Calculated properties

When Al4P2AsSb (space group R3m) is calculated with MACE-MPA-0 (machine-learned potential), the bulk modulus B0 is 79 GPa.
When Ag2Se (silver selenide) (space group Cmce) is calculated with r²SCAN (remark: doubtful: it relaxed to a cell whose proportions differ from the given one's by over 8%), the bulk modulus B0 is 65 GPa.
We ran MACE-MPA-0 (machine-learned potential) on SnZr3Ba4O12 (space group Im-3m) and found that its bulk modulus B0 is 144 GPa.
When HgCd2Te3 (space group I-4m2) is calculated with LDA+U, the bulk modulus B0 is 46 GPa.
We ran PET-OMat-S (machine-learned potential) on Lu3AsSe3 (space group R3m) and found that its bulk modulus B0 is 50 GPa.
When Ru2MoTi (space group P4/mmm) is calculated with PBE, the bulk modulus B0 is 245 GPa.
We ran PET-OMat-S+D3(BJ) (machine-learned potential) on LaKNBr (space group R3m) and found that its bulk modulus B0 is 45 GPa.
When Li2AgAl (space group F-43m) is calculated with PET-MAD-S 1.6 (machine-learned potential), the bulk modulus B0 is 47 GPa.
When Co3CrSi4 (space group R3) is calculated with PET-OMat-S (machine-learned potential), the bulk modulus B0 is 192 GPa.
When ScMnCo (space group Imma) is calculated with PBEsol (remark: not the ground state), the bulk modulus B0 is 168 GPa.
We ran CHGNet 0.3.0 (machine-learned potential) on CdSrO2 (space group P4/mmm) (in the unit cell of SrFeO2) and found that its bulk modulus B0 is 147 GPa.
We ran PET-MAD-S 1.6 (machine-learned potential) on AlAs (aluminum arsenide) (space group Fm-3m) (in the unit cell of AlP) and found that its bulk modulus B0 is 143 GPa. Measurements on unstrained AlAs (zincblende, F-43m) find a bulk modulus of 77 GPa.
When CsCl-type AlPd is calculated with r²SCAN, the bulk modulus B0 is 172 GPa.
When cubic PZO is calculated with CHGNet 0.3.0 (machine-learned potential), the bulk modulus B0 is 174 GPa. When PbZrO3 (Pbam) is measured, the bulk modulus is 102 GPa.
We ran PET-MAD-S 1.6+D3(BJ) (machine-learned potential) on Zn3HgS4 (space group P3m1) and found that its bulk modulus B0 is 72 GPa.
When TaVN2 (space group P-6) is calculated with SevenNet-0 (machine-learned potential), the bulk modulus B0 is 266 GPa.
When NaPAsI (space group P4mm) is calculated with PBEsol, the bulk modulus B0 is 16 GPa.
We ran rigid-ion Morse (force field) on SnGe2SiO8 (space group C2) and found that its bulk modulus B0 is 8 GPa.
We ran PBE on Au (space group Fm-3m) and found that its bulk modulus B0 is 141 GPa. Measurements on it find a bulk modulus of 165 GPa (typical value).
When Sn4S7Se (space group R3m) is calculated with PET-MAD-S 1.6 (machine-learned potential), the bulk modulus B0 is 46 GPa.
We ran PET-MAD-S 1.6 (machine-learned potential) on W2MoSe9 (space group Cmmm) and found that its bulk modulus B0 is 64 GPa.
We ran MACE-MPA-0 (machine-learned potential) on CdPb2Te3 (space group P-3m1) and found that its bulk modulus B0 is 41 GPa.
When Cd8PdV3 (space group P4/mmm) is calculated with MACE-MPA-0 (machine-learned potential) (remark: not the ground state), the bulk modulus B0 is 70 GPa.
We ran r²SCAN on FeS2 (iron(II) disulfide) (space group Pnnm) (in the unit cell of FeSe2) and found that its bulk modulus B0 is 51 GPa. Experimentally, unstrained FeS2 (pyrite, Pa-3) has a bulk modulus of 147.4 GPa (adiabatic).